DFT results

Calculations on LiHg₂BSe₄ [No. 82] (+3% biaxial (001) strain at constant perpendicular cell length) with PET-MAD-S 1.6 (machine-learned potential) yield an elastic strain energy of 13.76 meV per atom and a mean biaxial stress (tension positive) of 2.976 GPa.

With DFT (r2SCAN), we obtain for AlIn3P4 [P-43m] (-3% uniaxial strain along [111]) an elastic strain energy of 8.419 meV per atom and a σ_uniaxial (tensile > 0) of -3.659 GPa.

With BEEF-vdW, we obtain for BaTeSe2 [P4mm] (+1% biaxial strain in the (001) plane) an elastic strain energy of 2.388 meV per atom and a mean biaxial stress (tension positive) of 1.158 GPa.

Calculations on orthorhombic ZnGeN₂ [No. 33] (-2% uniaxial strain parallel to [100]) with DFT-PBEsol yield an elastic strain energy of 3.727 meV per atom and a σ_uniaxial (tensile > 0) of -5.229 GPa.

With PBEsol+D3(BJ), we obtain for In₂S₃ [No. 44] (uniaxially strained by +2% along [100], zero transverse strain) an elastic strain energy of 1.825 meV per atom and a σ_uniaxial (tensile > 0) of 1.534 GPa.

With DFT-PBEsol, we obtain for ordered Mg₀.₅Cd₀.₅SiAs₂ [No. 82] (+2.4% uniaxial strain parallel to [110]) an elastic strain energy of 2.942 meV per atom and a σ_uniaxial (tensile > 0) of 1.651 GPa.

Calculations on In₅Ga₂Sb₃As₄ [No. 160] (uniaxially strained by -3.6% along [0001], zero transverse strain) with DFT (r2SCAN) yield an elastic strain energy of 13.13 meV per atom and a σ_uniaxial (tensile > 0) of -4.020 GPa.

Calculations on rock-salt MgSe (-4.5% uniaxial strain parallel to [111]) with DFT (LDA) yield an elastic strain energy of 14.18 meV per atom and a σ_uniaxial (tensile > 0) of -5.026 GPa.

Calculations on zinc-blende AlP [F-43m] (+1.5% shear strain between [110] and [001]) with PET-OMat-S (machine-learned potential) yield an elastic strain energy of 0.885 meV per atom and a shear stress σs of 0.908 GPa.

With DFT-PBEsol, we obtain for WAlO₄ [No. 12] (shear strain of +1.5% between the [100] and [010] directions) an elastic strain energy of 1.012 meV per atom and a shear stress σs of 2.182 GPa.

With r2SCAN-L, we obtain for ordered ZnS₀.₅Se₀.₅ [No. 122] (under biaxial strain of +0.5% in the (110) plane) an elastic strain energy of 0.399 meV per atom and a mean biaxial stress (tension positive) of 0.683 GPa.

Calculations on In₆NP₂As₃ [No. 156] (under biaxial strain of +1% in the (0001) plane) with r2SCAN+D3(BJ)-ATM yield an elastic strain energy of 2.079 meV per atom and a mean biaxial stress (tension positive) of 1.312 GPa.

Calculations on K₂CoF₂Br₂ [No. 12] (+2% biaxial (001) strain at constant perpendicular cell length) with hybrid DFT (HSE06) (remark: doubtful: two programs disagree under PBEsol) yield an elastic strain energy of 3.158 meV per atom.

Calculations on ordered ZnS₀.₂₅Se₀.₂₅Te₀.₅ [No. 8] (+1.5% uniaxial strain parallel to [010]) with DFT-PBEsol yield an elastic strain energy of 1.204 meV per atom and a σ_uniaxial (tensile > 0) of 1.053 GPa.

Calculations on BaMgB₂O₅ [No. 5] (under biaxial strain of -0.5% in the (100) plane) with DFT (r2SCAN) yield an elastic strain energy of 0.236 meV per atom and a mean biaxial stress (tension positive) of -0.573 GPa.

With DFT-PBEsol, we obtain for ordered Sc₀.₅In₀.₅N [No. 12] (-1.2% uniaxial strain parallel to [001]) an elastic strain energy of 1.598 meV per atom and a σ_uniaxial (tensile > 0) of -3.434 GPa.

With PET-OMAD-S (machine-learned potential), we obtain for Cu3Si2 [R-3m] (+1.12% shear strain between [0001] and [1-100]) an elastic strain energy of 0.230 meV per atom and a shear stress σs of 0.604 GPa.

Calculations on zinc-blende AlAs (under biaxial strain of +1.5% in the (001) plane) with DFT-PBEsol yield an elastic strain energy of 3.279 meV per atom and a mean biaxial stress (tension positive) of 1.531 GPa.

Calculations on M-type LuTaO4 [C2/c] (-1.5% uniaxial strain along [001]) with PET-MAD-S 1.6 (machine-learned potential) yield an elastic strain energy of 2.416 meV per atom and a σ_uniaxial (tensile > 0) of -4.310 GPa.

Calculations on Ti₂Se [No. 194] (-3.6% biaxial (0001) strain at constant perpendicular cell length) with SevenNet-l3i5 (machine-learned potential) yield an elastic strain energy of 41.49 meV per atom and a mean biaxial stress (tension positive) of -11.15 GPa.

Calculations on Li₃CeBi₂ [No. 164] (under biaxial strain of +0.75% in the (10-10) plane) with PET-OMat-S (machine-learned potential) yield an elastic strain energy of 0.625 meV per atom and a mean biaxial stress (tension positive) of 0.548 GPa.

With MACE-MPA-0 (machine-learned potential), we obtain for SrAlGaB₂O₇ [No. 146] (under biaxial strain of -3% in the (0001) plane) an elastic strain energy of 14.80 meV per atom and a mean biaxial stress (tension positive) of -5.470 GPa.

With PET-OMat-S (machine-learned potential), we obtain for L21 Co₂FeSi (under biaxial strain of +1.5% in the (001) plane) an elastic strain energy of 2.289 meV per atom and a mean biaxial stress (tension positive) of 2.358 GPa.

Calculations on ordered ZnSn₀.₅Si₀.₅N₂ [No. 82] (under biaxial strain of +1% in the (001) plane) with r2SCAN+D3(BJ) yield an elastic strain energy of 1.579 meV per atom and a mean biaxial stress (tension positive) of 2.147 GPa.